Computed values

Formula	Case	Functional	Remark	Result
pristine (0001) facet of β-phase Si3N4	surface Si atom (bonded to 3 N, and to N of the adsorbate; 0.2 Å below the adsorbate-free surface's top heavy atom; one of 2 alike) beside intact adsorbed Ta(NtBu)(NEt2)3, 0.67 nm⁻² coverage	HSE06 ΔSCF on r2SCAN+rVV10 geometries	its lab check passed, but had no case like this; the surface is metastable, as it has a lower form	Si 2p3/2 binding energy (referenced to the vacuum level of the adsorbate-free surface, calibrated to one measured line) 106.79 eV; Si 2p3/2 relative binding energy (substrate line set to zero) -0.02 eV
bare Si(111), with adatoms and rest atoms (2×2)	surface Si atom (bonded to 4 Si, and to Cl of the adsorbate; 0.1 Å above the adsorbate-free surface's top heavy atom) beside intact adsorbed HfCl4, coverage 0.65 per nm²	HSE06 ΔSCF on r2SCAN+rVV10 geometries	its lab check passed, but had no case like this; the real surface's full reconstruction is left out; partly dissociated, with a bond stretched by over 18%; at best metastable, as a reacted form is lower	Si 2p3/2 binding energy (referenced to the vacuum level of the adsorbate-free surface, calibrated to one measured line) 105.18 eV; Si 2p3/2 relative binding energy (substrate line set to zero) 1.08 eV
a-HfO2 (6.7 F/nm²)	Si atom (bonded to N and 3 C; one of 2 alike) of intact adsorbed SiMe3(NHSiMe3), 0.84 nm⁻² coverage	PBEsol ΔSCF on r2SCAN+rVV10 geometries	its lab check passed, but had no case like this; one small patch, and a learned potential made the glass; the surface is metastable, as it has a lower form	Si 2p3/2 binding energy (referenced to the vacuum level of the adsorbate-free surface, calibrated to one measured line) 106.28 eV